Calculations on H at an interstitial site in low-density amorphous InGaZnO4, ρ = 4.75 g cm⁻³ (168-atom sample no. 3) with DD-PBE0 (remark: a learned potential made the glass; the activation energy is too high, to judge by measurements) yield a minimax barrier for long-range diffusion starting at the lowest-energy site, charge state +1 of 1.80 eV.